First-principles data

aluminum silver fluoride (AlAgF₆) (R3̄)
functional: WC
remark: doubtful: a missing or small moment may come from starting with too little spin, or none
near-Fermi-level density of states (DOS, window half-width ≈ 0.2 eV): 1.315 states/eV per atom

zirconium titanium palladium silicide (ZrTiPd₂Si₂) (P4̄m2)
functional: r²SCAN
remark: doubtful
average electron effective mass: 0.88 m0

Ti₃SeTe₅ (P3m1), on the lattice of Zr3SeTe5
functional: mBEEF
near-Fermi-level density of states (DOS, window half-width ≈ 0.2 eV): 0.424 states/eV per atom

molybdenum chloride (MoCl₆) (P3̄1m), at 2 GPa
functional: TASK
average electron effective mass: 1.01 m0

Be-Zr-Ir-Al compound BeZrIrAl (F4̄3m)
functional: LAK
E_onset (α = 10 μm⁻¹): 1.513 eV
R at 589 nm: 50.54 %
real part of the complex refractive index at 589 nm: 5.038
optical extinction coefficient at a wavelength of 589 nm: 2.070
real part of the complex refractive index at 193 nm: 1.633
optical extinction coefficient at a wavelength of 193 nm: 2.387

Ba3SnO5 (P-43m)
functional: rigid-ion Morse (force field)
volume per atom: 21.7 Å³/atom

CdZrSi2O7 (C2), -1.5% uniaxial strain along [100]
functional: BEEF-vdW
computed direct band gap: 4.049 eV

strontium gallium silicide (Sr₅Ga₅Si) (P6̄m2)
functional: PET-MAD-S 1.6 (machine-learned potential)
remark: without LO-TO splitting
highest phonon wavenumber at q = 0 (without LO–TO splitting): 207 cm-1